Calculated properties

At the DFT-r2SCAN level, a (110) slab of ZnNiCoTi (F-43m) (slab thickness = 8.1 Å) shows a workfunction of 4.5 eV.

At the DFT-r2SCAN level, a (010) film of LaYIrGa (about 10 Å thick (on the ordered crystal's own axes)) shows a calculated band gap Eg of 0.0 eV.

At the DFT-PBEsol level, Sn4AuPd (P4/mmm) shows a bulk modulus of 86 GPa.

According to SevenNet-l3i5 (machine-learned potential), a Si atom occupying a Sn lattice site (site 2 of 2) in Sn2CdBeAs4 (I-4) (substituted fraction x = 1/8) has a substitution energy of 0.1 eV.

According to PET-OMat-S (machine-learned potential), In substituting for Nb in NbAu2 (P6/mmm) (1 in 9) has a substitution energy of 0.9 eV.

According to MACE-MPA-0 (machine-learned potential), a neutral Nb vacancy in Nb3Zn (Pm-3n) (32-atom cell, Zn-rich) has an energy of formation of 1.8 eV.

According to DFT-PBEsol, a neutral S vacancy defect (next to 2 Cd and 2 Ga) in GaCd2AgS2Se2 (Pm) (32-atom cell, chemical potentials of the pure elements) has an energy of formation of 2.9 eV.

According to DFT-PBEsol, PdPtF8 (Imm2) (remark: doubtful) has a hole eff. mass (directional harmonic avg.) of 3.161 m₀.

At the DFT-PBEsol level, Gd substituting for Nb in ilmenite-type LiNbO3 (R-3) (1 in 8) shows a total spin moment per cell of 7 μ_B and a max. atomic spin moment ms of 6.719 μ_B.

At the DFT (LDA) level, a Cu atom occupying a Ge lattice site in L12 Mn3Ge (Pm-3m) (substituted fraction x = 1/8) shows a density of states N(E) averaged over approximately EF ± 0.4 eV of 1.614 states/eV per atom, a spin polarization near EF of 8.56 %, a total spin moment per cell of 50.65 μ_B and a max. atomic spin moment ms of 2.095 μ_B.

At the TASK level, Se substituting for Cu (site 1 of 3) in Cu3Mo2O9 (P-1) (1 in 6) shows a total spin moment per cell of 2.991 μ_B and a max. atomic spin moment ms of 0.574 μ_B.

According to r2SCAN+D3(BJ)-ATM, a neutral Te vacancy defect (next to 1 Mg and 3 Zn) in ordered Mg0.25Zn0.75S0.5Te0.5 (Pm) (32-atom cell, chemical potentials of the pure elements) has an energy of formation of 2.8 eV.